Simulation summary

formula & symmetry & system & theory & remark & 3D migration barrier [eV] & E$_{saddle}$,max (solute hops) − E$_{min}$ (solute–vacancy pair) [eV] \\
\hline
zirconium(III) nitride (ZrN) & Fm$\bar{3}$m & Pt diffusion via vacancies, occupying the N lattice site, associated with a missing N atom & DFT-r2SCAN & not checked against measurements; activation energies built on it missed their lab check & 3.42 & 2.97 \\